Simulation summary

Fm3̄m Cu(110)/F4̄3m ZrCoBi(110); r2SCAN+rVV10; minimum distance across the interface d_min 2.47 Å; interface dipole 0.772 eV